formula & symmetry & system & method & remark & result \\
\hline
Si(111), with one OH on each top Si atom & - & ordered monolayer of the aminosilane C14H16F17NSi (O-H* + R-SiMe2(NMe2) → O-SiMe2R* + HNMe2, R = 1H,1H,2H,2H-perfluorodecyl), molecular coverage 2.23 nm⁻², 2 per periodic cell & rev-vdW-DF2 & this kind of calculation missed its lab check; such changes were mostly too negative & work function change upon coating (vacuum level shift, no band bending) 0.49 eV \\
monoclinic (P21/c) Hf0.25Zr0.75O2 with Ga on 6.25% of the cation sites and compensating vacancies on 1.56% of the O sites & - & stress-free, one quasi-random Zr23Hf7Ga2O63 cell & DFT-PBEsol & not checked against measurements & relative energy with respect to the ferroelectric Pca2_1 phase -48.7 meV per formula unit \\
glassy In$_{2}$O$_{3}$ & - & In atom (neighbours O at 2.10, 2.11, 2.12 and 2.16 Å; H at 1.99 Å; nearest metal In at 3.09 Å; 1.99 Å from the defect) at an O vacancy holding two H (charge 0; as two H on metals; the missing O was bonded to 4 In; nearest metals In at 2.0 Å, In at 2.2 Å, In at 2.3 Å, In at 2.4 Å and In at 3.3 Å) & DFT-r2SCAN & not checked against measurements; a learned potential made the glass; with the core hole its sign may differ & initial-state In 1s binding energy relative to the average for indium in the defect-free film 0.49 eV; initial-state indium 1s core-electron binding energy minus that of the same atom without the defect 0.23 eV \\
wurtzite AlN & P63mc & O on N's site next to Ti on Al's site, charge +1, spin 1/2, about Cs symmetry, nucleus: Al with 3 N at 1.85 to 1.88 Å and 1 O at 1.93 Å, 3.08 Å from the atom with the most spin & DFT-HSE06 & - & quadrupole coupling constant C$_{Q}$(²⁷Al) 15.1 MHz; η 0.24; Voronoi atomic spin population ρ 0.003 electrons; atomic d spin population ρ$_{d}$ (PAW sphere) 0.001 electrons \\
bare siloxane-terminated α-quartz SiO$_{2}$(0001) & - & reaction AlMe3 → AlMe2* + Me* (dissociative adsorption), cell area 1.44 nm² & r2SCAN+rVV10 & another bond may react more easily; may be largely strain & new Al-O bond length in the product 1.99 Å; new C-Si bond length in the product 1.84 Å \\
gaseous HfCl(NMe2)2 & - & name: chlorobis(dimethylamido)hafnium & G0W0@ωB97X-D3(BJ)//ωB97X-D3(BJ) & not checked against measurements & binding energy of occupied level 19 counted down from the HOMO, degenerate levels counted once 27.3 eV; binding energy of occupied level 20 counted down from the HOMO, degenerate levels counted once 39.2 eV \\
TiSi & Pnma & Au migration by the vacancy mechanism, on Ti's site, paired with a vacancy of Ti, axes b < c < a & RPBE on r2SCAN geometries & not checked against measurements; activation energies built on it missed their lab check & migration barrier E$_{m}$ (∥ [010]) 3.09 eV; upper bound on the barrier to 3D long-range migration, E$_{m}$ 3.53 eV; highest transition-state energy among the impurity hops, referenced to the ground-state impurity–vacancy complex 0.69 eV \\
pristine (101) facet of anatase TiO$_{2}$ & - & surface Ti atom (bonded to 5 O, and to Cl of the adsorbate; 0.8 Å below the adsorbate-free surface's top heavy atom; one of 2 alike) beside reacted SiHCl3 (split into Cl2HSi (on O and Ti) and Cl (on Ti)), surface concentration Γ = 0.86 nm⁻² & PBEsol ΔSCF on r2SCAN+rVV10 geometries & its lab check passed, but had no case like this; other products may be lower; less sure for a transition metal in a compound & Ti 2p3/2 binding energy shift relative to the substrate peak -0.15 eV \\
4H-SiC & P63mc & P on C's site next to vanadium (V, which isn't a vacancy) on Si's site, 4H polytype, charge 0, spin 1, on the quasi-cubic site of C and the quasi-cubic site of Si, about C3v symmetry, nucleus: C with 3 Si at 1.84 Å and 1 V at 1.99 Å, 1.99 Å from the atom with the most spin, mean of 3 alike & r2SCAN on HSE06 geometries & - & Voronoi atomic spin population ρ 0.007 electrons \\
hexagonal La$_{2}$O$_{3}$ & P$\bar{3}$m1 & pair made of a Ge-on-La substitution and interstitial H (Ge$_{La}$–H$_{i}$), charge +1, spin 1/2, about Cs symmetry, nucleus: La with 7 O at 2.34 to 2.68 Å, 3.46 Å from the atom with the most spin, mean of 2 alike & PBEsol on HSE06 geometries & this charge is never the stable one & Voronoi atomic spin population ρ 0.008 electrons \\
underdense amorphous InGaZnO$_{4}$ of density 5.24 g/cm³ & - & H atom (neighbours Zn at 1.65 Å (which has 3 O), In at 2.08 Å (4 O); nearest O at 2.65 and 2.88 Å) at an O vacancy holding one H (charge -1; as H on metal; the missing O was bonded to 2 In and 1 Zn; nearest metals In at 1.5 Å, In at 1.8 Å, Zn at 2.1 Å, Ga at 3.3 Å and Zn at 3.5 Å) & LAK on r2SCAN geometries & such values missed their lab check, which had only other elements; a learned potential made the glass; it may ionize in a larger cell; metals trap two of the electrons, and in HSE06 such forms are almost never as stable as charge +1 & nuclear quadrupole coupling constant C_Q of ²H 0.050 MHz; quadrupole asymmetry parameter η 0.32 \\
amorphous phase of In-Ga-Zn-O with 1:3:2 cation stoichiometry & - & In atom (neighbours O at 2.12, 2.13, 2.14, 2.22, 2.26 and 2.27 Å; nearest metal Zn at 2.98 Å; 3.53 Å from the defect) at an O vacancy (charge +2; the missing O was bonded to 2 Ga; nearest metals Ga at 1.6 Å, Ga at 2.7 Å, Zn at 2.8 Å, Ga at 3.1 Å and In at 3.5 Å) & DFT-r2SCAN & such values missed their lab check, which had only other elements; a learned potential made the glass; includes a lasting rearrangement of the glass & ¹¹⁵In C_Q 143 MHz; quadrupole asymmetry parameter η 0.71 \\
amorphous Cu$_{50}$Zr$_{50}$ with one added Pt atom & - & starting positions at the largest voids, after relaxation, mean over sites & PBEsol on r2SCAN geometries & not checked against measurements; a learned potential made the glass & heat of solution relative to bulk Pt -1.65 eV \\
hydroxylated monoclinic ZrO2(001), with 7.5 bridging OH per nm² & - & band of the O-H stretch of hydrogen-bonded OH bonded to two Zr (3 modes per cell) at the reacting site before the step O-H* + MoO2Cl2 → O-MoO2Cl* + HCl, 1.1 nm² cell & rev-vdW-DF2 & - & d$_{avg}$ of the bonds involved in the stretching mode 0.988 Å \\
amorphous Ga-Zn oxide (Ga:Zn = 1:2) & - & O atom (neighbours Ga at 1.83 Å (which has 5 O), Zn at 1.92 Å (4 O), Zn at 1.93 Å (3 O); 2.93 Å from the defect) at an O vacancy (charge 0; the missing O was bonded to 1 Ga and 3 Zn; nearest metals Zn at 1.4 Å, Zn at 1.8 Å, Zn at 1.8 Å, Ga at 3.2 Å and Zn at 3.2 Å) & LAK on r2SCAN geometries & such values missed their lab check; a learned potential made the glass; includes a lasting rearrangement of the glass & electric quadrupole coupling constant C_Q of the O-17 nucleus 3.25 MHz; quadrupole asymmetry parameter η 0.24 \\
ZnTe & F-43m & F on Te's site, charge +1, F relaxed off the site & DFT-r2SCAN & - & interatomic distance from F to each of its 2 nearest Zn among the neighbours of F and of its original site 2.01 Å; F–Zn stretching force constant for the 2 nearest Zn atoms among the neighbors of F and of its initial site 3.3 eV/Å²; d(F–Zn) for the 3rd–4th closest Zn atoms among the neighbours of F and of its original site 3.84 Å; F–Zn stretching force constant for the 3rd to 4th nearest Zn among the neighbors of F and of its initial site -0.2 eV/Å² \\
2H-phase MoS$_{2}$ (P63/mmc) with 6.25% substitution of F for S (dopant density 2.3×10²¹ cm⁻³) & - & 3D bulk layered phase, charge-neutral ordered dopants, undoped r2SCAN+rVV10 cell, dopant site with only a mirror plane (m), no spin-orbit & r2SCAN on r2SCAN+rVV10 geometries & not checked against measurements; another form is close in energy, and other methods may prefer it & energy of the K conduction valley above the CBM, undoped host 0.065 eV; doping-induced change in the separation of the K conduction valley from the CB minimum -0.037 eV \\
Si2N2O & Cmc21 & P on Si's site, net spin 1 μB at charge -2 and 0 μB at charge -3, in a metastable form at charge -2 & HISS & it has rearranged away from the named sites; one charge is never the lowest (negative U); such values missed their lab check & Franck–Condon relaxation energy in charge state -2 after a vertical transition from charge state -3 1.01 eV; Huang-Rhys parameter for charge state -2, from the relaxed geometry of charge state -3 23; effective phonon energy at charge -2, -2/-3 configuration coordinate 37 meV; Franck–Condon relaxation energy in charge state -3 after a vertical transition from charge state -2 1.10 eV; Huang-Rhys parameter for charge state -3, from the relaxed geometry of charge state -2 22; effective phonon energy at charge -3, -2/-3 configuration coordinate 42 meV \\
reaction Co(iPr-amd)2* → Co(iPr-amd)* + iPr-amd* on Co/Si-terminated CoSi(100) precovered with 1.9 N(CH3)2 per nm² & - & 1.56 nm² cell, iPr-amd: N,N'-diisopropylacetamidinate & harmonic transition-state theory on rev-vdW-DF2 & this method missed its lab check on clean surfaces' barriers; close to its periodic image, so may depend on the cell's size; the barrier may be far too high, as the path may not begin at the reactant's lowest pose; the surface itself rearranges; the layer rearranges into a higher form than its reference, and a lower one may exist; only an estimate, as no saddle converged; may be too fast, as any rise to the separated fragments isn't counted & log10(k$_{f}$/s⁻¹) at 200 °C -10.8; log10(k$_{f}$/s⁻¹) at 300 °C -6.6; log10(k$_{f}$/s⁻¹) at 400 °C -3.7 \\
the aqueous oxidation of the Si-Si bond of SiH(OSiH3)(SiH3)-SiH3 (a cluster model of silicon's native oxide) by H2O2 with HF & - & 3 further explicit waters, etchant at 1 mol/L, its parts already together, multistep oxidation & PBE0-D3(BJ)/SMD//B3LYP-D4 & this method missed its lab check & ΔG‡ at 25 °C (maximum rise in G from the reactants or any prior minimum) 93.8 kJ mol⁻¹; log10(k$_{Eyring}$/s⁻¹) per bond at 25 °C with 1 mol/L pre-associated etchant -3.6 \\
a free-standing (-111) film of 6 cation layers cut from monoclinic (P21/c) ZrO2 & - & with 2 H2O taken up on each face, doped with 2 Al for Zr and 1 O vacancy per 44 Å² cell, dopants in the middle layers & PBEsol on r2SCAN+rVV10 geometries & not checked against measurements & reaction energy for Al doping from corundum with monoclinic ZrO$_{2}$ as the by-product 1.404 eV per Al \\
amorphous Ga-Zn oxide (Ga:Zn = 1:5) & - & O atom (bonded to 4 Zn; 3.24 Å from the defect) at an O vacancy holding two H (charge 0; as two H on metals; the missing O was bonded to 4 Zn; nearest metals Zn at 2.0 Å, Zn at 2.1 Å, Zn at 2.4 Å, Zn at 2.8 Å and Zn at 2.9 Å) & DFT-r2SCAN & such values missed their lab check; a learned potential made the glass; includes a lasting rearrangement of the glass & electric quadrupole coupling constant C_Q of the O-17 nucleus 2.76 MHz; quadrupole asymmetry parameter η 0.88 \\
Hf atom occupying an Ti site in amorphous Ti$_{38}$B$_{25}$N$_{37}$ & - & site average & DFT-r2SCAN & not checked against measurements; a learned potential made the glass & E$_{f}$ of the substitutional defect relative to bulk Hf and bulk Ti 0.33 eV \\
wurtzite GaN & P6$_{3}$mc & pair made of a Fe-on-Ga substitution and a Li-on-Ga substitution (FeGa–LiGa), charge +1, spin 3, about Cs symmetry, nucleus: Ga with 4 N at 1.93 to 1.96 Å, 3.2 Å from the atom with the most spin, mean of 2 alike, the lower in isotropic coupling's size of 2 such & PBEsol on HSE06 geometries & may be spin-contaminated; not a gapped ground state in this method; the isotropic part lacks core polarization & gallium-69 contact hyperfine constant -3.85 MHz; dipolar hyperfine coupling T(⁶⁹Ga) (A∥ = A$_{iso}$ + 2T) 1.09 MHz \\